monoclinic In1 Mn1 O3 (Cc) was studied in r2SCAN+U, where its E<sub>form</sub> equals -1.93 eV/atom.